Simulation summary

1. cubic perovskite KNbO3: hybrid DFT (HSE06) calculated band gap 2.83 eV
2. NaGaCl4 (space group I-42m): r²SCAN+rVV10 magnetic moment 0.00 μB/atom
3. CaBrCl (space group Pca2_1): G0W0 with spin-orbit coupling calculated band gap 7.05 eV
4. Ga3AsP2 (space group Imm2): DFT (r2SCAN) electron effective mass 0.30 m_e
5. Rb4Ta3SbO12 (space group R3m): DFT (r2SCAN) hydrostatic piezoelectric coefficient 25.5 pC/N, least principal strain coefficient in a field along the polar axis 7.7 pC/N, largest piezoelectric shear coefficient 77.9 pC/N, largest coupling of a shear thickness vibration 43.3 %
6. Cs3Cl2 (space group R-3m): rev-vdW-DF2 magnetic moment 0.00 μB/atom
7. Th2Ir3Al9 (space group Cmcm): DFT (r2SCAN) magnetic moment 0.00 μB/atom
8. PbSnBr2 (space group R-3m): r²SCAN+rVV10 density 4.53 g/cm³, energy above competing phases 453 meV/atom, cohesive energy 2.72 eV/atom, states at Fermi level 0.06 per eV per atom
9. NaCaIn2Se4 (space group I-4m2): r²SCAN+rVV10 magnetic moment 0.00 μB/atom
10. Pb2UO5 (space group C2/c): DFT (r2SCAN) density 8.88 g/cm³, cohesive energy 5.48 eV/atom
11. Li4Ti11B6O12 (space group C2/m): DFT (r2SCAN) volume 8.9 Å³/atom
12. LiBeGe (space group P4/nmm): DFT (r2SCAN) formation energy -0.12 eV/atom
13. K2SnH2S3 (space group Cm): r²SCAN+rVV10 formation energy -0.75 eV/atom
14. NaSbS2 (space group P2/c): DFT (r2SCAN) density 3.64 g/cm³, cohesive energy 3.13 eV/atom [lab value: NaSbS2 (β, NaCl type, high-temperature modification, Fm-3m): density 3.54 g/cm³ (directly measured, not X-ray density)]
15. LaCoSiH (space group P4/nmm): DFT (r2SCAN) resistivity at 300 K 37.9 μΩ cm
16. ZrCoBi (space group F-43m): r²SCAN+rVV10 volume 19.5 Å³/atom